Relaxed structures from a DFT study of Zn on Si's site next to interstitial Ni in Si (Fd-3m)

They can include metastable forms and reference structures, such as a clean host or a free molecule. Learned potentials proposed many of the starting structures, and made any amorphous part.

A periodic cell (NiSi255Zn, charge -1, net moment 1 μB), relaxed in HSE06:
257
Lattice="-10.8781 10.8781 10.8781 10.8781 -10.8781 10.8781 10.8781 10.8781 -10.8781" pbc="T T T"
Si 9.516 9.527 -9.512
Si 10.875 8.159 -8.159
Si 8.155 10.882 -8.155
Si 9.516 6.801 -6.796
Si 6.794 9.522 -6.796
Si 10.874 5.438 -5.437
Si 8.155 8.16 -5.438
Si 13.59 8.154 -5.444
Si 8.156 13.596 -5.443
Si 4.08 4.08 -4.078
Si 9.516 4.078 -4.077
Si 6.798 6.797 -4.078
Si 12.234 6.8 -4.082
Si 9.517 9.524 -4.085
Si 6.795 12.239 -4.08
Si 5.439 2.722 -2.717
Si 10.876 2.718 -2.718
Si 8.157 5.438 -2.717
Si 13.597 5.439 -2.726
Si 5.435 8.159 -2.723
Si 10.877 8.169 -2.728
Si 2.746 10.889 -2.697
Si 8.156 10.879 -2.722
Si 5.439 13.6 -2.717
Si 9.517 1.359 -1.355
Si 1.36 4.079 -1.361
Si 6.806 4.072 -1.351
Si 12.241 4.083 -1.366
Si 4.081 6.797 -1.359
Si 9.52 6.812 -1.374
Si 6.798 9.518 -1.361
Si 9.517 12.236 -1.362
Si 4.076 17.674 -1.363
Si 1.375 9.532 -1.344
Si 4.098 12.24 -1.339
Si 10.871 0.005 0.016
Si 2.721 2.72 -0.004
Si 8.163 2.713 0.016
Si 13.613 2.719 -0.022
Si 19.036 2.717 0.002
Si 0.002 5.424 0.016
Si 5.442 5.436 0
Si 10.877 5.455 -0.022
Si 2.725 8.157 0.007
Si 8.157 8.157 -0.003
Si 0.005 10.883 0.013
Si 5.451 10.876 0.012
Si 10.875 10.878 0.002
Si 2.72 13.6 0.002
Si 0.001 16.318 0.002
Si 6.793 1.321 1.343
Si 12.246 1.395 1.341
Si 9.552 4.088 1.341
Si 14.95 -1.352 1.362
Si 1.356 1.361 1.354
Si 17.673 1.359 1.359
Si -1.361 4.07 1.37
Si 4.086 4.072 1.362
Si 14.956 4.084 1.355
Si 1.363 6.794 1.365
Si 6.806 6.792 1.362
Si 12.241 6.798 1.355
Si -1.36 9.519 1.361
Si 4.086 9.515 1.367
Si 9.517 9.515 1.359
Si 1.365 12.241 1.368
Si 6.806 12.237 1.366
Si -1.357 14.964 1.368
Si 4.078 14.957 1.36
Si 1.359 17.676 1.36
Si 16.309 -2.713 2.723
Si 2.714 -0.003 2.708
Si 8.137 -0.021 2.705
Si 13.582 0.015 2.707
Si 0.002 2.715 2.725
Si 5.45 2.697 2.705
Si 16.311 2.72 2.717
Si 10.926 2.768 2.695
Si -2.721 5.439 2.719
Si 2.727 5.435 2.721
Si 8.172 5.424 2.707
Si 13.62 5.462 2.723
Si 0 8.156 2.72
Si 5.445 8.151 2.723
Si 10.877 8.153 2.717
Si -2.716 10.883 2.722
Si 2.723 10.876 2.723
Si 8.162 10.875 2.723
Si -0.001 13.598 2.725
Si 5.438 13.595 2.719
Si -2.723 16.321 2.723
Si 2.71 16.309 2.721
Zn 9.553 1.395 3.949
Si 14.951 -4.073 4.085
Si 1.358 -1.359 4.074
Si 6.792 -1.366 4.06
Si 12.214 -1.345 4.065
Si -1.361 1.36 4.081
Si 4.07 1.357 4.065
Si 14.948 1.361 4.077
Si 1.364 4.079 4.082
Si 6.813 4.056 4.065
Si 12.261 4.103 4.058
Si 17.673 4.079 4.076
Si -1.36 6.798 4.08
Si 4.085 6.793 4.085
Si 9.519 6.79 4.077
Si -4.072 9.526 4.082
Si 1.359 9.517 4.08
Si 6.801 9.515 4.082
Si 12.237 9.515 4.076
Si -1.359 12.239 4.083
Si 4.081 12.236 4.082
Si -4.082 14.958 4.08
Si 1.355 14.954 4.084
Si 4.066 17.664 4.076
Si 10.875 -5.433 5.439
Si 16.314 -5.437 5.438
Si 8.151 -2.74 5.423
Si 13.582 -2.703 5.428
Si 0 0.002 5.436
Si 5.418 -0.007 5.423
Si 16.311 0.004 5.438
Si 2.725 2.717 5.439
Si 13.591 2.725 5.436
Si -5.44 5.44 5.438
Si 0.001 5.438 5.439
Si 5.455 5.424 5.428
Si 10.883 5.433 5.436
Si -2.718 8.159 5.44
Si 2.721 8.156 5.438
Si 8.162 8.153 5.438
Si -5.439 10.88 5.44
Si 0 10.876 5.441
Si 5.44 10.875 5.44
Si 10.876 10.876 5.435
Si -2.722 13.598 5.441
Si 2.718 13.594 5.441
Si 5.434 16.311 5.434
Si 10.925 -0.031 5.505
Si 8.127 2.767 5.505
Ni 8.764 0.606 6.05
Si 9.518 -6.797 6.798
Si 6.797 -4.089 6.792
Si 12.234 -4.069 6.8
Si 9.562 -1.457 6.806
Si 4.069 -1.361 6.792
Si 14.952 -1.357 6.798
Si 12.266 1.349 6.821
Si 1.36 1.361 6.798
Si 6.701 1.404 6.806
Si -1.361 4.074 6.792
Si 4.089 4.076 6.8
Si 9.507 4.108 6.821
Si 14.955 4.077 6.796
Si -4.08 6.796 6.796
Si 1.36 6.8 6.8
Si 6.801 6.794 6.798
Si 12.235 6.797 6.796
Si -1.36 9.518 6.801
Si 4.077 9.518 6.8
Si 9.519 9.515 6.798
Si -4.08 12.238 6.801
Si 1.358 12.236 6.801
Si 6.804 12.237 6.793
Si 4.08 14.954 6.796
Si 5.432 -2.726 8.143
Si -2.719 5.431 8.149
Si 5.448 13.597 8.15
Si 10.876 -8.158 8.157
Si 8.159 -5.44 8.16
Si 13.595 -5.435 8.156
Si 10.893 -2.743 8.219
Si 2.718 0.002 8.16
Si 8.165 0.007 8.184
Si -0.001 2.719 8.157
Si 5.415 2.736 8.219
Si 10.874 2.717 8.151
Si 2.723 5.437 8.156
Si 13.594 5.437 8.157
Si 8.169 5.466 8.181
Si -5.442 8.156 8.153
Si 0.001 8.16 8.161
Si 5.439 8.156 8.155
Si 10.88 8.16 8.161
Si -2.721 10.878 8.161
Si 2.718 10.877 8.161
Si 8.159 10.876 8.156
Si 6.801 -6.799 9.518
Si 4.078 -4.08 9.515
Si 9.517 -4.099 9.545
Si 1.359 -1.357 9.518
Si 6.79 -1.368 9.5
Si 4.059 1.359 9.544
Si 9.525 1.368 9.535
Si -4.079 4.08 9.518
Si 1.359 4.08 9.517
Si 6.811 4.095 9.534
Si 12.232 4.074 9.516
Si -1.363 6.787 9.504
Si 4.077 6.801 9.519
Si 9.519 6.818 9.539
Si -9.519 9.52 9.518
Si -4.085 9.513 9.512
Si 1.351 9.527 9.527
Si 6.797 9.518 9.517
Si -6.811 12.235 9.504
Si 4.091 12.241 9.504
Si 9.516 12.238 9.516
Si 10.875 -10.877 10.876
Si 5.441 -5.438 10.877
Si 2.72 -2.717 10.877
Si 8.156 -2.716 10.877
Si 5.442 -0.002 10.876
Si -2.719 2.717 10.876
Si 2.704 2.722 10.894
Si 8.162 2.725 10.891
Si -5.441 5.439 10.878
Si 0 5.441 10.874
Si 5.436 5.445 10.886
Si -2.719 8.143 10.856
Si -8.159 8.158 10.878
Si 2.715 8.162 10.879
Si 8.156 8.171 10.89
Si -5.455 10.879 10.856
Si 5.437 10.878 10.875
Si 6.798 -4.075 12.237
Si 4.083 -1.359 12.237
Si 1.35 1.36 12.248
Si 6.799 1.36 12.24
Si -1.359 4.077 12.232
Si 4.074 4.083 12.243
Si -4.084 6.802 12.234
Si 1.351 6.806 12.24
Si 6.794 6.807 12.246
Si -6.797 9.514 12.234
Si -1.399 9.513 12.221
Si 5.45 -2.708 13.601
Si 2.719 -0.001 13.597
Si -0.005 2.723 13.604
Si 5.436 2.72 13.598
Si -2.723 5.434 13.586
Si 2.714 5.447 13.599
Si -5.453 8.145 13.606
Si -0.023 8.17 13.583
Si -1.364 6.79 14.943
Si 4.095 -4.063 14.956
Si -1.361 1.359 14.959
Si 4.077 1.36 14.958
Si -4.08 4.078 14.953
Si 1.359 4.084 14.96
Si 2.719 -2.72 16.316
Si -2.719 2.721 16.314
Si 2.718 2.721 16.317
Si 4.076 -1.36 17.674
Si 1.353 1.36 17.671
Si 2.71 0.001 19.027

A periodic cell (NiSi255Zn, net moment 2 μB), relaxed in DD-r2SCAN (8.5% exact exchange):
257
Lattice="-10.8755 10.8755 10.8755 10.8755 -10.8755 10.8755 10.8755 10.8755 -10.8755" pbc="T T T"
Si 10.873 8.156 -8.157
Si 9.514 6.797 -6.798
Si 10.872 5.437 -5.438
Si 8.154 8.157 -5.439
Si 13.588 8.156 -5.44
Si 5.435 16.313 -5.436
Si 4.08 4.078 -4.077
Si 9.514 4.078 -4.076
Si 6.795 6.797 -4.077
Si 12.231 6.799 -4.081
Si 9.512 9.526 -4.088
Si 6.794 12.235 -4.078
Si 5.44 2.72 -2.715
Si 10.876 2.72 -2.718
Si 2.72 5.438 -2.718
Si 8.155 5.438 -2.717
Si 13.596 5.44 -2.728
Si 5.434 8.159 -2.721
Si 10.873 8.173 -2.735
Si 8.154 10.877 -2.719
Si 5.433 13.596 -2.721
Si 4.083 1.359 -1.355
Si 9.518 1.361 -1.355
Si 1.36 4.077 -1.359
Si 6.802 4.072 -1.351
Si 12.241 4.085 -1.369
Si 4.08 6.797 -1.359
Si 9.515 6.821 -1.383
Si 14.95 6.794 -1.356
Si 1.362 9.521 -1.359
Si 6.795 9.515 -1.359
Si 4.073 12.234 -1.364
Si 1.36 14.954 -1.36
Si 6.795 14.953 -1.361
Si 0 -0.002 0
Si 5.45 0.007 0.009
Si 10.876 0.013 0.015
Si 16.311 -0.001 0
Si 2.721 2.718 0
Si 8.169 2.719 0.014
Si 13.633 2.726 -0.039
Si 19.032 2.716 0.001
Si 0.003 5.425 0.013
Si 5.44 5.437 0.001
Si 10.882 5.476 -0.039
Si 2.72 8.156 0
Si 8.155 8.155 0
Si -0.001 10.875 0
Si 5.434 10.876 -0.003
Si 10.872 10.876 0.001
Si 2.718 13.594 -0.002
Si 12.281 1.387 1.313
Si 9.543 4.124 1.313
Si 4.077 -1.355 1.356
Si 14.945 -1.354 1.365
Si 9.51 -1.342 1.388
Si 1.36 1.36 1.359
Si 6.814 1.354 1.388
Si 17.67 1.358 1.359
Si -1.361 4.071 1.367
Si 4.078 4.079 1.359
Si 14.963 4.085 1.353
Si 1.36 6.797 1.361
Si 6.802 6.789 1.366
Si 12.241 6.807 1.353
Si -1.358 9.518 1.362
Si 4.08 9.514 1.36
Si 9.514 9.514 1.359
Si 1.359 12.235 1.359
Si 6.795 12.234 1.358
Si -1.36 14.954 1.359
Si 4.078 14.952 1.358
Si 1.357 17.672 1.359
Si 10.992 2.836 2.602
Si 10.877 -2.716 2.717
Si 16.309 -2.716 2.718
Si 2.719 0 2.72
Si 13.58 0.013 2.718
Si 19.03 -0.001 2.718
Si 0 2.716 2.722
Si 5.44 2.721 2.717
Si 16.312 2.72 2.718
Si -2.719 5.437 2.722
Si 2.721 5.438 2.72
Si 8.168 5.423 2.718
Si 13.633 5.476 2.711
Si 0.001 8.156 2.721
Si 5.44 8.153 2.718
Si 10.876 8.156 2.718
Si -2.714 10.881 2.72
Si 2.718 10.874 2.718
Si 8.155 10.874 2.718
Si -0.003 13.592 2.718
Si 5.437 13.593 2.718
Si 2.705 16.3 2.716
Si 8.122 -0.034 2.77
Zn 9.691 1.534 3.903
Si 9.52 -4.076 4.074
Si 14.949 -4.073 4.079
Si 1.356 -1.358 4.076
Si 6.749 -1.406 4.068
Si 17.669 -1.359 4.078
Si 12.207 -1.342 4.084
Si -1.362 1.361 4.077
Si 4.08 1.364 4.074
Si 14.949 1.362 4.076
Si -4.081 4.079 4.08
Si 1.36 4.079 4.078
Si 6.814 4.05 4.084
Si 12.28 4.124 4.051
Si -1.359 6.797 4.08
Si 4.083 6.793 4.079
Si 9.518 6.793 4.076
Si -4.069 9.526 4.082
Si 1.361 9.515 4.079
Si 6.797 9.513 4.078
Si 12.235 9.514 4.08
Si -1.358 12.236 4.081
Si 4.078 12.233 4.078
Si 1.352 14.947 4.08
Si -4.08 14.955 4.08
Si 4.056 17.651 4.082
Ni 8.371 0.216 5.223
Si 10.874 -5.437 5.438
Si 16.31 -5.435 5.438
Si 8.151 -2.733 5.443
Si 13.585 -2.706 5.431
Si -0.002 0.005 5.433
Si 5.423 -0.005 5.444
Si 16.31 0.003 5.435
Si -2.721 2.72 5.439
Si 2.719 2.718 5.438
Si 13.58 2.72 5.425
Si 0 5.438 5.44
Si 5.45 5.429 5.431
Si 10.876 5.423 5.426
Si -2.718 8.157 5.44
Si 2.721 8.153 5.438
Si 8.159 8.153 5.435
Si 13.594 8.155 5.439
Si -5.438 10.877 5.44
Si 0.001 10.874 5.439
Si 5.438 10.873 5.437
Si -2.721 13.595 5.439
Si 2.718 13.591 5.437
Si 5.436 16.308 5.435
Si 10.824 -0.034 5.472
Si 8.122 2.668 5.472
Si 6.788 -4.085 6.806
Si 12.238 -4.078 6.793
Si 4.07 -1.368 6.806
Si 9.525 -1.406 6.845
Si 14.949 -1.356 6.794
Si 1.356 1.362 6.796
Si 6.749 1.37 6.845
Si 12.206 1.354 6.78
Si -1.361 4.08 6.799
Si 4.077 4.082 6.793
Si 9.51 4.05 6.78
Si 14.945 4.072 6.792
Si -4.079 6.797 6.799
Si 1.358 6.799 6.799
Si 6.8 6.793 6.794
Si 12.228 6.789 6.792
Si -6.798 9.515 6.799
Si -1.36 9.516 6.8
Si 4.077 9.514 6.798
Si 9.516 9.513 6.797
Si -4.078 12.235 6.8
Si 1.359 12.234 6.799
Si 6.807 12.232 6.787
Si 4.08 14.951 6.794
Si 13.585 0.007 8.144
Si 8.163 5.429 8.144
Si 5.454 13.593 8.14
Si 10.876 -8.158 8.157
Si 8.159 -5.443 8.157
Si 10.886 -2.759 8.197
Si 5.432 -2.724 8.162
Si 2.712 0.003 8.158
Si 8.15 -0.005 8.171
Si -0.002 2.72 8.157
Si 5.396 2.731 8.198
Si 10.877 2.721 8.154
Si -2.719 5.441 8.16
Si 2.718 5.44 8.158
Si 13.593 5.437 8.154
Si -5.436 8.159 8.16
Si 0.001 8.16 8.161
Si 5.439 8.154 8.155
Si 10.876 8.153 8.154
Si -8.154 10.876 8.16
Si -2.717 10.878 8.16
Si 2.719 10.874 8.158
Si 8.157 10.873 8.156
Si 9.516 -9.518 9.516
Si 6.8 -6.8 9.514
Si 9.512 -4.1 9.538
Si 1.355 -1.356 9.514
Si 6.788 -1.368 9.524
Si -1.362 1.36 9.516
Si 4.056 1.356 9.538
Si 9.52 1.364 9.514
Si 1.357 4.08 9.517
Si 6.801 4.082 9.517
Si -6.798 6.797 9.514
Si -1.361 6.802 9.52
Si 4.078 6.8 9.516
Si 9.515 6.793 9.511
Si -4.076 9.519 9.52
Si 1.353 9.522 9.525
Si 6.796 9.514 9.517
Si 12.234 9.515 9.514
Si 4.102 12.235 9.492
Si 5.446 -5.435 10.873
Si 2.721 -2.71 10.873
Si 8.159 -2.72 10.882
Si 5.436 0.003 10.882
Si -2.721 2.72 10.876
Si 2.705 2.722 10.889
Si 8.156 2.718 10.875
Si -5.439 5.438 10.874
Si -0.001 5.44 10.876
Si 5.436 5.44 10.876
Si 10.874 5.438 10.873
Si -8.157 8.156 10.874
Si -2.713 8.169 10.884
Si 2.717 8.16 10.877
Si 8.156 8.153 10.873
Si 6.8 -4.076 12.238
Si 4.08 -1.356 12.239
Si 1.352 1.358 12.242
Si 6.798 1.362 12.238
Si -1.36 4.079 12.235
Si 4.077 4.079 12.237
Si -4.074 6.797 12.231
Si 1.359 6.798 12.235
Si 6.795 6.799 12.236
Si 9.515 9.515 12.233
Si 5.453 -2.703 13.596
Si 2.717 0.001 13.598
Si -0.003 2.72 13.597
Si 5.437 2.72 13.596
Si -2.72 5.438 13.595
Si 2.718 5.44 13.595
Si 8.154 5.438 13.594
Si -5.478 8.117 13.583
Si 4.102 -4.055 14.954
Si -1.358 1.357 14.952
Si 4.078 1.36 14.956
Si -4.077 4.076 14.952
Si 1.359 4.079 14.954
Si 0.001 -0.002 16.315
Si -2.714 2.718 16.308
Si 2.718 2.72 16.315
Si 1.361 1.358 17.674
Si -1.358 4.076 17.671

A periodic cell (NiSi255Zn, charge -1, net moment 1 μB), relaxed in DD-r2SCAN (8.5% exact exchange):
257
Lattice="-10.8755 10.8755 10.8755 10.8755 -10.8755 10.8755 10.8755 10.8755 -10.8755" pbc="T T T"
Si 9.514 9.524 -9.51
Si 10.872 8.157 -8.157
Si 8.153 10.88 -8.153
Si 9.514 6.8 -6.795
Si 6.793 9.519 -6.795
Si 10.871 5.437 -5.436
Si 8.153 8.159 -5.437
Si 13.587 8.152 -5.443
Si 8.154 13.594 -5.442
Si 4.078 4.08 -4.078
Si 9.514 4.078 -4.076
Si 6.796 6.796 -4.077
Si 12.231 6.798 -4.081
Si 9.515 9.521 -4.083
Si 6.794 12.236 -4.08
Si 5.438 2.722 -2.717
Si 10.874 2.718 -2.717
Si 8.155 5.437 -2.717
Si 13.595 5.439 -2.726
Si 5.434 8.158 -2.722
Si 10.874 8.165 -2.726
Si 2.743 10.887 -2.698
Si 8.154 10.876 -2.722
Si 5.438 13.597 -2.717
Si 9.515 1.359 -1.355
Si 1.36 4.079 -1.361
Si 6.805 4.071 -1.351
Si 12.238 4.082 -1.366
Si 4.08 6.796 -1.359
Si 9.519 6.808 -1.372
Si 6.796 9.515 -1.361
Si 9.516 12.233 -1.362
Si 1.357 14.952 -1.359
Si 4.076 17.671 -1.362
Si 1.372 9.53 -1.345
Si 4.096 12.237 -1.34
Si 10.869 0.006 0.015
Si 2.721 2.72 -0.004
Si 8.161 2.713 0.015
Si 13.607 2.719 -0.019
Si 19.031 2.717 0.001
Si 0.002 5.425 0.013
Si 5.441 5.435 0
Si 10.875 5.451 -0.019
Si 2.724 8.156 0.006
Si 8.156 8.155 -0.003
Si 0.006 10.881 0.014
Si 5.449 10.874 0.011
Si 10.873 10.875 0.001
Si 2.721 13.597 0.003
Si 0.002 16.316 0.003
Si 6.794 1.322 1.344
Si 12.239 1.394 1.345
Si 9.55 4.083 1.345
Si 14.945 -1.351 1.362
Si 1.356 1.361 1.353
Si 17.669 1.359 1.359
Si -1.36 4.071 1.368
Si 4.087 4.071 1.362
Si 14.953 4.083 1.354
Si 1.363 6.793 1.364
Si 6.805 6.79 1.362
Si 12.239 6.797 1.354
Si -1.359 9.517 1.361
Si 4.085 9.512 1.366
Si 9.515 9.513 1.359
Si 1.366 12.238 1.369
Si 6.805 12.234 1.365
Si -1.357 14.961 1.369
Si 4.078 14.954 1.361
Si 1.359 17.673 1.361
Si 10.853 -2.706 2.706
Si 16.305 -2.712 2.721
Si 2.712 -0.003 2.706
Si 8.139 -0.017 2.71
Si 13.577 0.015 2.707
Si 0.002 2.716 2.724
Si 5.45 2.697 2.706
Si 16.307 2.719 2.716
Si 10.909 2.753 2.708
Si 2.727 5.433 2.72
Si 8.171 5.421 2.707
Si 13.613 5.458 2.722
Si 5.444 8.149 2.721
Si 0 8.154 2.719
Si 10.875 8.151 2.716
Si -2.716 10.879 2.721
Si 2.723 10.873 2.723
Si 8.16 10.873 2.722
Si 0 13.595 2.725
Si 5.438 13.592 2.719
Si -2.722 16.318 2.723
Si 2.71 16.305 2.721
Zn 9.542 1.386 3.957
Si 14.945 -4.068 4.083
Si 1.357 -1.358 4.073
Si 6.789 -1.367 4.057
Si 12.201 -1.334 4.066
Si -1.36 1.36 4.079
Si 4.068 1.356 4.063
Si 14.944 1.361 4.076
Si 6.822 4.045 4.066
Si 1.364 4.078 4.081
Si 12.253 4.097 4.057
Si 17.669 4.078 4.075
Si -1.36 6.796 4.079
Si 4.088 6.789 4.083
Si 9.517 6.788 4.076
Si -4.072 9.523 4.08
Si 1.361 9.513 4.079
Si 6.8 9.512 4.081
Si 12.234 9.513 4.075
Si -1.359 12.236 4.081
Si 4.08 12.233 4.081
Si 1.355 14.95 4.083
Si 4.066 17.661 4.075
Si 10.872 -5.431 5.437
Si 16.308 -5.433 5.436
Si 8.147 -2.741 5.419
Si 13.574 -2.697 5.426
Si 0.001 0.002 5.435
Si 5.415 -0.009 5.419
Si 16.307 0.004 5.436
Si 2.725 2.716 5.437
Si 13.589 2.727 5.435
Si -5.438 5.439 5.436
Si 0.002 5.437 5.437
Si 5.459 5.418 5.426
Si 10.883 5.433 5.435
Si -2.717 8.157 5.438
Si 2.723 8.152 5.436
Si 8.16 8.151 5.436
Si -5.438 10.878 5.438
Si 0.001 10.873 5.439
Si 5.439 10.873 5.439
Si 10.874 10.873 5.434
Si -2.722 13.596 5.439
Si 2.717 13.591 5.439
Si 5.433 16.306 5.433
Si 10.91 -0.015 5.507
Si 8.141 2.754 5.507
Ni 8.742 0.586 6.045
Si 9.517 -6.795 6.796
Si 6.794 -4.088 6.79
Si 12.23 -4.065 6.797
Si 4.068 -1.362 6.79
Si 9.551 -1.449 6.797
Si 14.947 -1.356 6.796
Si 1.361 1.361 6.796
Si 6.707 1.395 6.797
Si 12.262 1.355 6.82
Si -1.36 4.073 6.791
Si 4.091 4.074 6.797
Si 9.511 4.106 6.82
Si 14.953 4.077 6.795
Si -4.078 6.795 6.794
Si 1.361 6.797 6.798
Si 6.8 6.791 6.796
Si 12.233 6.797 6.795
Si -1.359 9.516 6.799
Si 4.077 9.515 6.798
Si 9.517 9.513 6.796
Si -4.079 12.236 6.799
Si 1.358 12.233 6.799
Si 6.802 12.235 6.792
Si 4.079 14.951 6.794
Si 5.432 -2.724 8.141
Si -2.718 5.43 8.147
Si 5.446 13.594 8.149
Si 10.874 -8.156 8.155
Si 8.158 -5.438 8.158
Si 13.591 -5.432 8.153
Si 10.887 -2.734 8.209
Si 2.718 0.002 8.157
Si 8.169 0.013 8.179
Si 0 2.718 8.155
Si 5.422 2.731 8.209
Si 10.876 2.72 8.155
Si 2.724 5.435 8.153
Si 13.593 5.437 8.155
Si 8.168 5.463 8.177
Si -5.44 8.155 8.151
Si 0.002 8.157 8.159
Si 5.438 8.153 8.153
Si 10.877 8.158 8.158
Si -2.719 10.876 8.158
Si 2.718 10.874 8.159
Si 8.157 10.874 8.154
Si 6.799 -6.797 9.515
Si 4.078 -4.077 9.512
Si 9.515 -4.094 9.539
Si 1.359 -1.357 9.515
Si 6.793 -1.363 9.493
Si 4.062 1.359 9.539
Si 9.525 1.369 9.535
Si -4.077 4.078 9.515
Si 1.359 4.079 9.515
Si 6.811 4.092 9.53
Si -1.362 6.787 9.502
Si 4.076 6.799 9.517
Si 9.518 6.815 9.535
Si -9.517 9.518 9.515
Si -4.084 9.511 9.509
Si 1.352 9.524 9.524
Si 6.796 9.516 9.515
Si -6.808 12.233 9.502
Si 4.088 12.238 9.504
Si 9.513 12.235 9.513
Si 10.872 -10.874 10.872
Si 5.439 -5.436 10.874
Si 2.72 -2.717 10.874
Si 8.154 -2.713 10.872
Si 5.443 -0.002 10.872
Si -2.718 2.716 10.872
Si 2.706 2.721 10.889
Si 8.162 2.725 10.89
Si -5.439 5.437 10.874
Si 0 5.441 10.872
Si 5.436 5.443 10.881
Si -2.719 8.143 10.855
Si -8.158 8.156 10.874
Si 2.715 8.16 10.876
Si 8.154 8.168 10.887
Si -5.452 10.876 10.855
Si 5.435 10.875 10.872
Si 6.797 -4.073 12.233
Si 4.083 -1.359 12.233
Si 1.351 1.36 12.243
Si 6.797 1.36 12.236
Si -1.358 4.075 12.228
Si 4.074 4.083 12.239
Si -4.083 6.799 12.229
Si 1.351 6.806 12.238
Si 6.793 6.804 12.242
Si -6.796 9.512 12.229
Si -1.398 9.513 12.22
Si 8.155 -5.437 13.593
Si 5.447 -2.709 13.597
Si 2.719 -0.001 13.593
Si -0.004 2.722 13.599
Si 5.435 2.72 13.594
Si -2.722 5.432 13.581
Si 2.714 5.446 13.595
Si -5.453 8.142 13.6
Si -4.078 4.077 14.949
Si -1.364 6.788 14.939
Si 4.092 -4.064 14.951
Si -1.36 1.359 14.955
Si 4.077 1.36 14.954
Si 1.359 4.083 14.956
Si 6.794 4.08 14.955
Si 2.719 -2.718 16.312
Si -2.718 2.72 16.311
Si 2.718 2.721 16.313
Si 4.075 -1.359 17.669
Si 1.354 1.36 17.666
Si 2.711 0.002 19.023
